Calculated properties

Q: What does hybrid DFT (HSE06) give for O vacancy with 2 added H atoms near the amorphous HfO2/amorphous In3GaZn2O8 interface (0.5 Å into the amorphous In3GaZn2O8 from interface 2) (remark: one site in one model; the defect moves or rebonds away from this site; a lower structure may be missing; the passivant doesn't stay bonded at the defect; its depth differs with its charge; not checked against measurements)?
A: The energy required to remove 2 H as free atoms, with E_F at the VBM of amorphous In3GaZn2O8 is 9.35 eV, the −ΔE for the capture of 2 free H atoms, E_F at midgap of a-In3GaZn2O8 is 7.09 eV and the passivation energy gain relative to 2 free H atoms (positive = bound), for the Fermi level at E_C in a-In3GaZn2O8 is 4.82 eV.

Q: What does DFT (r2SCAN) give for O vacancy with 2 added H atoms near the amorphous HfO2/amorphous InGa3Zn2O8 interface (0.1 Å into the amorphous HfO2 from interface 2) (remark: one site in one model; the defect moves or rebonds away from this site; a lower structure may be missing; the passivant doesn't stay bonded at the defect; includes a wider rearrangement of the stack; not checked against measurements)?
A: The energy required to remove 2 H as free atoms, with E_F at the VBM of amorphous InGa3Zn2O8 is 8.25 eV, the −ΔE for the capture of 2 free H atoms, E_F at midgap of a-InGa3Zn2O8 is 6.54 eV and the passivation energy gain relative to 2 free H atoms (positive = bound), for the Fermi level at E_C in a-InGa3Zn2O8 is 4.84 eV.

Task: estimate the hybrid DFT (HSE06) result for O vacancy with 2 added H atoms near the amorphous Al2O3/amorphous InGaZnO4 interface (0.4 Å into the amorphous Al2O3 from interface 2) (remark: one site in one model; includes a wider rearrangement of the stack; an unsure charge correction; a lower structure may be missing; not checked against measurements).
Answer: −ΔE for the capture of 2 free H atoms, with q = +2 before and after capture 4.94 eV